Calculated properties

Compound, Space group, System, Theory, Remark, Result
Pt adatom on Al-terminated fluorite PtAl2(111), -, "bulk-truncated surface, most stable termination", RPBE, the same calculation in r2SCAN missed its lab check on pure metals' adatoms; a lower form of the defect may exist, "migration barrier 1.39 eV; activation energy of diffusion, formation plus migration (stoichiometric crystal at 300 °C) 2.47 eV"
interstitial H in a stack of monoclinic HfO2(010) between W(110) electrodes with 5.6 more O per nm², -, "1.3 Å from the electrode's outer plane at interface 1, 9.4×10¹³ per cm²", PBEsol, one site in one model; not checked against measurements, formation energy at the electrode's Fermi level (against H2 molecules) -0.62 eV
Al3Sc (scandium trialuminide), Pm-3m, "Mo solute atom at an Sc lattice site, coherent TB on (111),, twinned by reflection", RPBE on rescaled r²SCAN geometries (VASP), not checked against measurements; the reference site may not be converged, "segregation energy (on the site nearest the fault plane, negative if bound) 0.004 eV; segregation energy (on the lowest site near the fault, negative if bound) -0.101 eV"
"stack of MoSe2, MoSe2 and WSe2 (bottom to top) in AbA BcB AbA stacking", -, "sites labeled bottom to top, uppercase for anions and lowercase for cations, strained to the same lattice parameter", HSE06 on r²SCAN+rVV10 geometries, not checked against measurements, valence band maximum relative to the vacuum above (at Γ) -5.385 eV; share of the valence band maximum on layer 1 from the bottom 13 %; share of the valence band maximum on layer 2 from the bottom 55 %; share of the valence band maximum on layer 3 from the bottom 32 %; conduction band minimum relative to the vacuum above (at K) -3.779 eV; share of the conduction band minimum on layer 1 from the bottom 100 %
amorphous indium gallium oxide (1:2 In:Ga) with one O replaced by Cl, -, "for E_F at the conduction band minimum and ½Cl2 and ½O2 reservoirs, at the oxygen site formerly bound to gallium at 1.87, 1.88 and 2.04 Å", HSE06 (relaxed in HSE06), a learned potential made the glass; not checked against measurements; one site in one model, formation energy (charge +1) 2.50 eV; formation energy (charge -1) 3.91 eV
amorphous SiO2 with 4.1 OH per nm², -, surface O atom (bonded to 2 Si; 2.8 Å below the surface's top heavy atom; one of 14 alike), PBEsol ΔSCF on r²SCAN+rVV10 geometries, "its lab check passed, but had no case like this; one small patch, and a learned potential made the glass; the surface is metastable, as it has a lower form", "core-level O 1s binding energy (from the vacuum level, calibrated to one measured line) 538.12 eV; core-level O 1s binding-energy shift (relative to the substrate's own line) -0.04 eV"
reaction Ga(CF3)(g) + e⁻ → Ga⁻(g) + CF3(g), -, -, ωB97M-V//ωB97X-D3(BJ), not checked against measurements; an atom's spin-orbit lowering may be too small, thermochemical threshold energy at 0 K 2.66 eV
reaction (Cp)* → cyclo[CCHCHCHCH]* + H* on Si-terminated TiSi(210) (axes b < c < a), -, -, harmonic transition-state theory on optB88-vdW//rev-vdW-DF2, the same calculation in rev-vdW-DF2 missed its lab check on barriers, "log10 of the forward rate constant in s⁻¹ (200 °C) -2.0; log10 of the forward rate constant in s⁻¹ (300 °C) 0.5; log10 of the forward rate constant in s⁻¹ (400 °C) 2.4; log10 of the backward rate constant in s⁻¹ (300 °C, per site at unit coverages) 0.6"
gas-phase reaction Hf(CH3O)(MeCp)2(CH3) + cyclo[OSiH2OSiH2] → Hf(OSiH2OSiH2CH3)(CH3O)(MeCp)2, -, second reactant: a molecular model of a siloxane ring of two Si; surface modeled: silica, transition-state theory with Eckart tunneling on ωB97M-V//ωB97X-D3(BJ), not checked against measurements, "log10 of the reaction probability per collision (100 °C, high-pressure limit) -9.9; log10 of the reaction probability per collision (200 °C, high-pressure limit) -9.2; log10 of the reaction probability per collision (300 °C, high-pressure limit) -8.7; log10 of the reaction probability per collision (400 °C, high-pressure limit) -8.3"
previously adsorbate-free (10-10) face of GaN loaded with 4.1 HCl per square nanometer, -, "reaction HCl(g) → HCl(surface, split or whole), 0.99 nm² slab cell", HSE06//r²SCAN+rVV10, not checked against measurements, mean reaction energy (from zero up to this coverage) -3.01 eV; mean reaction energy (from 3.0 per nm² up to this coverage) -3.07 eV
amorphous ternary oxide containing indium and gallium in a mole ratio of 1 to 5, -, "In atom (bonded to 5 O; to 6 O without the defect; 2.03 Å from the defect) at an O vacancy (charge +2; the missing O was bonded to 1 In and 3 Ga; nearest metals In at 2.0 Å, Ga at 2.2 Å, Ga at 2.4 Å, Ga at 2.8 Å and Ga at 3.3 Å)", r2SCAN, "not checked against measurements; a learned potential made the glass; includes a lasting rearrangement of the glass; without the cell's charged background, about 0.2 eV higher per unit of positive charge; with the core hole its sign may differ", initial-state In 1s binding-energy shift (relative to its element's mean in the defect-free film) 0.66 eV; initial-state In 1s binding-energy shift (relative to the same atom without the defect) 0.46 eV
isolated Al atom dissolved in bond-switching-generated amorphous SiO2 of standard density, -, "charge q = +1, average of all cells", DD-PBE0 on r²SCAN geometries, not checked against measurements; the glass is a bond-switching model; a lower path may be missing, barrier to migrate 10 Å from its lowest site 2.19 eV
the gas-phase ligand exchange WCl6 + Zn(C2H5)2 → W(C2H5)Cl5 + Zn(C2H5)Cl, -, -, transition-state theory with Eckart tunneling on ωB97M-V//ωB97X-D3(BJ) (ωB97X-V for some structures), not checked against measurements, "log10 of the rate constant in cm³ molecule⁻¹ s⁻¹ (100 °C, high-pressure limit) -23.9; log10 of the rate constant in cm³ molecule⁻¹ s⁻¹ (200 °C, high-pressure limit) -22.0; log10 of the rate constant in cm³ molecule⁻¹ s⁻¹ (300 °C, high-pressure limit) -20.7; log10 of the rate constant in cm³ molecule⁻¹ s⁻¹ (400 °C, high-pressure limit) -19.8"
a-In–Ga–Zn–O with cation ratio In:Ga:Zn = 1:4:1, -, "In atom (with a share of the trapped electrons; neighbours O at 2.08, 2.16, 2.35 and 2.42 Å; nearest metal Ga at 2.67 Å; 1.68 Å from the defect) at an O vacancy (charge 0; the missing O was bonded to 1 In and 1 Ga; nearest metals Ga at 1.6 Å, In at 1.7 Å, Ga at 2.8 Å, Zn at 3.0 Å and Ga at 3.7 Å)", LAK ΔSCF on r²SCAN geometries, not checked against measurements; a learned potential made the glass, core-level In 3d binding-energy shift (relative to its element's mean in the defect-free film) -0.26 eV
"He–Tl pair (neutral atoms, isolated)", -, putative electronic ground state, scalar-relativistic r²SCAN, -, energy of the next electron configuration found above the lowest (0.5 Å apart) 0.17 eV; energy of the next electron configuration found above the lowest (0.6 Å apart) 0.12 eV; energy of the next electron configuration found above the lowest (0.7 Å apart) 0.07 eV; energy of the next electron configuration found above the lowest (0.8 Å apart) 0.46 eV; energy of the next electron configuration found above the lowest (2.2 Å apart) 0.95 eV; energy of the next electron configuration found above the lowest (2.4 Å apart) 0.67 eV
an isolated pair of neutral Al and Cl atoms, -, "lowest electronic state found, head-on collision, by centre-of-mass energy", scalar-relativistic MP2, not checked against measurements, distance of closest approach (at 1000 eV) 0.4132 Å; distance of closest approach (at 3000 eV) 0.2491 Å